Calculated properties

When Ga4AlP4As (I-4m2) is calculated with DFT-r2SCAN, the mean electron effective mass is 0.36 m_e.
We ran DFT-r2SCAN on KAsSeO6 (P312) and found that its mean electron effective mass is 0.63 m_e.